{"formula": "rhombohedral BiY2CaO6", "sg": "No. 146", "xc": "r²SCAN", "conduction-band effective mass [m0]": 35.00}
{"formula": "tetragonal FeRaBr4", "sg": "No. 98", "xc": "r2SCAN+U+rVV10", "conduction-band effective mass [m0]": 44.00}